Computed values

reconstructed bare monoclinic HfO2(001) with O then replaced by 2 Br at 0.9 per nm², recoil ejection of HfBr from the surface, E_kick = 20.49 eV away from the surface along its normal, on HfBr as a whole incl. bridging ligands, single run, 5 Hf-O and 2 Br-Hf anchoring bonds, Hf 1.92 Å below the topmost atom, 1.06 nm² cell, 0 K, fragment tracked as kicked atoms with attached ligands, dissociated ones removed
functional: r2SCAN molecular dynamics
greatest force pulling the departing fragment back: 6.68 eV/Å
rise of the departing fragment at the greatest force: 2.65 Å

pristine Ru(0001), band of the symmetric C-H stretch of CH3 bonded to C (2 modes per cell) at the reacting site after the step Cu(acac)2 → Cu(acac)* + acac*, cell area 1.0 nm²
functional: r2SCAN+rVV10
remark: the product may have lower forms
mean length of the stretching bonds: 1.095 Å
Cartesian force constant between the bond's two atoms (along the bond): 29.5 eV/Å²

SiO2 on Si(001) (model 2), Si atom (bonded to 1 O at 1.68 Å and 3 Si at 2.36 to 2.38 Å; 1.9 Å from the defect's centre; 2.6 Å into the Si from the interface) at a regular Si-Si bond with added Cl (charge 0; spin moment 1 μB; 1.0 Å into the Si from the interface) in a stack
functional: r2SCAN ΔSCF on HSE06 geometries
remark: atoms' shifts narrowly missed their lab check; one small model of the interface; the mean of any spin-split line; the named bond stays whole, and another breaks; the frozen core made Si's shifts 12% too large in test molecules
core-level Si 2p binding-energy shift (relative to the mean line inside the Si without the defect): 1.11 eV

N vacancy near the interface of Si3N4 on polar Al0.25Ga0.75N surfaces, 1.4 Å into the amorphous Si3N4 from interface 2, the N face, (000-1), of Al0.25Ga0.75N against Si3N4, total charge +1, reaction: the N vacancy + H2 → 2 H on its cations
functional: r2SCAN meta-GGA
remark: one path at one site in one model; the bonds that change differ from those named; not checked against measurements
reverse barrier: 1.15 eV